Simulation summary

Compound & Functional & Remark & E$_{ads}$ at the step foot (vs. free atom, negative = bound) [eV] \\
\hline
single Pt adatom at an A step (with a square microfacet) of Al(111) & GGA-PBEsol & the same calculation in r2SCAN+rVV10 missed its lab check on metal adatoms; the adatom is metastable, as it's lower once it enters or rearranges the surface & -7.944 \\